Computed values

monoclinic hafnia [#14], $\mathrm{As_{i}}$, charge +3, no free-carrier scattering, 1e20 defects/cm³, averaged over directions
functional: HSE06 (partly with r²SCAN force constants) + T-matrix and Boltzmann transport
remark: the same calculation in r2SCAN missed its lab check on dopants that give free carriers; the defect's scattering is probably a little low; the host's anharmonic force constants fit less well than usual
lattice thermal conductivity κ$_L$ at 200 K: 13.4 W m⁻¹ K⁻¹
lattice thermal conductivity κ$_L$ at 400 K: 7.53 W m⁻¹ K⁻¹
lattice thermal conductivity κ$_L$ at 600 K: 5.45 W m⁻¹ K⁻¹

Al(CH$_3$)$_2$_ads + CuCl_ads → Al(CH$_3$)$_2$Cl_ads + Cu_ads on mixed Al/Cu-terminated θ-CuAl$_2$(101)
functional: rev-vdW-DF2
remark: this method puts whole depositions too far uphill
surface reaction energy ΔE, each adsorbate in its own cell: -0.27 eV